First-principles data

monoclinic HfO<sub>2</sub> (space group P2<sub>1</sub>/c, no. 14), carbon incorporated on the oxygen sublattice complexed with a lithium interstitial (C<sub>O</sub>–Li<sub>i</sub>) by r²SCAN (remark: the host may rearrange around C_O–Li_i(+7); C_O–Li_i(+7) may not be converged; the host may rearrange around C_O(+6); C_O(+6) may not be converged) => association energy (positive = bound) for C<sub>O</sub><sup>+6</sup> + Li<sub>i</sub><sup>+1</sup> → (C<sub>O</sub>-Li<sub>i</sub>)<sup>+7</sup> -0.89 eV
HfZrO<sub>4</sub> (space group Pc, no. 7), aluminum incorporated on the zirconium sublattice complexed with magnesium incorporated on the hafnium sublattice (Al<sub>Zr</sub>–Mg<sub>Hf</sub>), an ordered alloy by r²SCAN (remark: the host may rearrange around Al_Zr–Mg_Hf(0); Al_Zr–Mg_Hf can rearrange into a lower defect; the host may rearrange around Mg_Hf(0)) => association energy (positive = bound) for Al<sub>Zr</sub><sup>0</sup> + Mg<sub>Hf</sub><sup>0</sup> → (Al<sub>Zr</sub>-Mg<sub>Hf</sub>)<sup>0</sup> 1.12 eV
monoclinic ZrO<sub>2</sub> (space group P2<sub>1</sub>/c, no. 14), aluminum incorporated on the zirconium sublattice complexed with a fluorine interstitial (Al<sub>Zr</sub>–F<sub>i</sub>) by HSE (remark: Al_Zr–F_i can rearrange into a lower defect; F_i can rearrange into a lower defect) => association energy (positive = bound) for Al<sub>Zr</sub><sup>-1</sup> + F<sub>i</sub><sup>-1</sup> → (Al<sub>Zr</sub>-F<sub>i</sub>)<sup>-2</sup> 0.14 eV
wurtzite GaN (space group P6<sub>3</sub>mc, no. 186), carbon incorporated on the nitrogen sublattice complexed with silicon incorporated on the gallium sublattice (C<sub>N</sub>–Si<sub>Ga</sub>) by HSE (remark: the host may rearrange around C_N(+3)) => association energy (positive = bound) for p-type limit, E<sub>F</sub> = E<sub>v</sub> -0.13 eV
beta-Si<sub>3</sub>N<sub>4</sub>, germanium incorporated on the silicon sublattice complexed with silicon on the nitrogen site (Ge<sub>Si</sub>–Si<sub>N</sub>) by HSE (remark: Ge_Si–Si_N(+1) can rearrange into a lower defect; the host may rearrange around Ge_Si–Si_N(+1); Ge_Si–Si_N can rearrange into a lower defect) => association energy (positive = bound) for Ge<sub>Si</sub><sup>0</sup> + Si<sub>N</sub><sup>+1</sup> → (Ge<sub>Si</sub>-Si<sub>N</sub>)<sup>+1</sup> 0.68 eV
β-Ga<sub>2</sub>O<sub>3</sub> (space group C2/m, no. 12), lithium incorporated on the gallium sublattice complexed with lithium incorporated on the gallium sublattice (Li<sub>Ga</sub>–Li<sub>Ga</sub>) by HSE (remark: the host may rearrange around Li_Ga–Li_Ga(+2)) => association energy (positive = bound) for Fermi level at the host's own trapped hole's level 1.78 eV
4H-SiC (space group P63mc), Ti on Si's site next to a vacancy of C by HSE => association energy (positive = bound) for p-type limit, E<sub>F</sub> = E<sub>v</sub> 0.75 eV, association energy (positive = bound) for E<sub>F</sub> = E<sub>v</sub> + E<sub>g</sub>/2 1.68 eV, association energy (positive = bound) for n-type limit, E<sub>F</sub> = E<sub>c</sub> 2.96 eV, association energy (positive = bound) for neutral defects 1.95 eV
quartz (SiO<sub>2</sub>) (space group P3<sub>2</sub>21, no. 154), oxygen-site vacancy complexed with a hydrogen interstitial (V<sub>O</sub>–H<sub>i</sub>) by r²SCAN (remark: v_O–H_i(+3) is lower with its parts further apart; v_O–H_i(+3) may not be converged) => association energy (positive = bound) for V<sub>O</sub><sup>+2</sup> + H<sub>i</sub><sup>+1</sup> → (V<sub>O</sub>-H<sub>i</sub>)<sup>+3</sup> -1.65 eV